crystal, space group, case, method, remark, result
Mg4Se3S, #215, -, SCAN, -, volume 25.2 Å³ per atom
Ga2AlAsSe3, Cm, "(010) surface, 7.7 Å film", LDA, "doubtful: the cells may differ in a second way, such as a distortion that only some of them made, so their differences needn't come from the stated change", electron affinity 4.32 eV
Sr2CuO3, #71, "Bi-on-Sr substitution, substituted fraction x = 1/10", PBEsol, -, substitution energy 3.97 eV
V7Cr, #139, "Nb-on-Cr substitution, substituted fraction x = 1/4", HSE06, -, substitution energy -0.61 eV
Pd8In, #139, -, PBEsol, without LO-TO splitting, highest zone-center phonon 199 cm⁻¹
MgZn2N2, P-3m1, "(11-20) surface, 8.3 Å film", PBEsol, -, ionization energy 4.81 eV
(11-20)-oriented MgPb2SSe2 surface, #156, thickness t = 4.1 Å, PBEsol, -, electron affinity 3.04 eV
(100)-oriented YMnNiGe2 surface, #119, thickness t = 4.0 Å, r²SCAN, -, computed band gap 0.00 eV